* SrPuO4 [C2/m]: r2SCAN Pu-projected spin moment magnitude from a calculation with spin-orbit coupling 1.84 Bohr magnetons, net spin moment with SOC 1.93 μB per formula unit
* Li2Np2VS6 [C2/m]: r2SCAN Np-projected spin moment magnitude from a calculation with spin-orbit coupling 2.92 Bohr magnetons, V-projected spin moment magnitude from a calculation with spin-orbit coupling 2.19 Bohr magnetons, net spin moment with SOC 8.73 μB per formula unit
* Li2US3 [C2/m]: r2SCAN U-projected spin moment magnitude from a calculation with spin-orbit coupling 1.77 Bohr magnetons, net spin moment with SOC 1.88 μB per formula unit
* Np2CmO6 [P-3m1]: r2SCAN Np-projected spin moment magnitude from a calculation with spin-orbit coupling 2.12 Bohr magnetons, magnitude of the Cm spin magnetic moment with spin-orbit coupling 6.23 Bohr magnetons, net spin moment with SOC 11.60 μB per formula unit
* Ce3PuO8 [Cmmm]: r²SCAN+U Pu-projected spin moment magnitude from a calculation with spin-orbit coupling 3.47 Bohr magnetons, net spin moment with SOC 3.85 μB per formula unit
* TlAgScBr6 [C2]: r²SCAN+rVV10 Ag-projected spin moment magnitude from a calculation with spin-orbit coupling 0.25 Bohr magnetons
* Eu(TeO3)I [P21/c]: r²SCAN+rVV10 Eu-projected spin moment magnitude from a calculation with spin-orbit coupling 6.06 Bohr magnetons, net spin moment with SOC 6.02 μB per formula unit
* MoFe2Pt3 [P4/mmm]: r2SCAN Fe-projected spin moment magnitude from a calculation with spin-orbit coupling 3.28 Bohr magnetons
* Hf4FeNiP2 [Pm]: r2SCAN Fe-projected spin moment magnitude from a calculation with spin-orbit coupling 1.83 Bohr magnetons
* KMnOsO6 [P312]: r2SCAN Mn-projected spin moment magnitude from a calculation with spin-orbit coupling 2.42 Bohr magnetons, Os-projected spin moment magnitude from a calculation with spin-orbit coupling 0.40 Bohr magnetons
* RbMnAuCl6 [C2]: r²SCAN+U+rVV10 Mn-projected spin moment magnitude from a calculation with spin-orbit coupling 4.37 Bohr magnetons, net spin moment with SOC 5.00 μB per formula unit
* Ac5Am [Cmmm]: r2SCAN Am-projected spin moment magnitude from a calculation with spin-orbit coupling 7.01 Bohr magnetons, net spin moment with SOC 7.78 μB per formula unit